Simulation summary

According to r2SCAN+rVV10, the reaction O-H* + HfCpCl3 → O-HfCl3* + CpH (HfCpCl3 = trichloro(cyclopentadienyl)hafnium) at a full inhibitor layer of (dimethylamino)trimethylsilane (bound by SiMe3(NMe2) + H* → SiC3H9* + C2H7N; 2.5 per nm²) on amorphous HfO2 with 6.7 OH/nm² (lateral cell area: 1.19 nm²) (remark: one patch of a glass that a learned potential made) has a Bader charge of the reacting O atom at the transition state of -1.32 e, a Bader charge of the reacting H atom at the transition state of 0.37 e, a Bader charge of the reacting Hf atom at the transition state of 2.50 e and a Bader charge of the reacting C atom at the transition state of -0.29 e.
At the scalar-relativistic MP2 level, a neutral Cl atom interacting with a neutral I atom in vacuum (lowest electronic state found, classical scattering, repulsive part of the potential, vs. center-of-mass energy) (remark: not checked against measurements) shows a momentum-transfer cross section (at 100 eV) of 4.69 Å², a momentum-transfer cross section (at 300 eV) of 2.81 Å² and a momentum-transfer cross section (at 1000 eV) of 1.40 Å².
At the r2SCAN+rVV10 level, a (001)-oriented SrRuO3/P4mm-BaTiO3/SrRuO3 heterostructure with SrO-terminated electrodes under short-circuit boundary conditions (17 cation planes thick, ending in TiO2, cubic perovskite SrRuO3 strained to fit the film, abrupt single-domain model, with Al in place of all the outermost cations at its top interface, polarized toward the top interface) (remark: not checked against measurements) shows an out-of-plane polarization in the film's middle as a share of the bulk's of 100 %.
According to transition-state theory on optB88-vdW//r2SCAN+rVV10, the reaction O-H* + Mo(C6H6)2 → O-Mo(C6H6)(C6H6·H)* at a full inhibitor layer of (dimethylamino)trimethylsilane (bound by SiMe3(NMe2) + H* → SiC3H9* + C2H7N; 2.8 per nm²) on amorphous SiO2 with 4.1 OH/nm² (surface cell area 1.45 nm², p = 10 Pa) (remark: not checked against measurements; a spectator ligand has slipped on or left its metal; a structure isn't fully relaxed; one patch of a glass that a learned potential made; the product can fall back, so it assumes a further step that takes 1 s; the slab has a lower form; with estimated vibrations) has a log10 of the net rate per site in s⁻¹, ignoring competing reactions (150 °C) of -30.8, a log10 of the net rate per site in s⁻¹, ignoring competing reactions (250 °C) of -27.1 and a log10 of the net rate per site in s⁻¹, ignoring competing reactions (350 °C) of -25.0.
At the r2SCAN+rVV10 level, a 5-atom Ta cluster on bare TiN(100) (lowest heaped or upright form) shows a shortest Ta-Ta distance within the cluster of 2.59 Å, a shortest distance to a surface N atom of 2.03 Å, a net Bader charge on the cluster of 0.86 e, a net Hirshfeld spin moment on the cluster of 1.5 μB and an adhesion energy against the free cluster frozen in this shape (positive if bound) of 11.02 eV.
At the r2SCAN-D4//ωB97X-D3(BJ) level, the gas-phase dissociative electron attachment e⁻ + TeMe(SH) → Te(SH) + CH3⁻ (remark: not checked against measurements) shows a thermochemical threshold energy at 0 K of 2.08 eV.
At the harmonic transition-state theory on rev-vdW-DF2 level, the reaction HCl* + O* → OH* + Cl* on Si-terminated C54-TiSi2(111) (remark: this method missed its lab check on barriers; a lower minimum lies just before the saddle) shows a log10 of the forward rate constant in s⁻¹ (200 °C, per site at unit coverages) of 12.5, a log10 of the forward rate constant in s⁻¹ (300 °C, per site at unit coverages) of 12.3 and a log10 of the forward rate constant in s⁻¹ (400 °C, per site at unit coverages) of 12.2.
At the RPBE level, Si on W's site next to a vacancy of W in W in Im-3m (in the lowest form on its migration path) (remark: the same calculation in PBEsol missed its lab check) shows a relaxation volume of -8.4 Å³.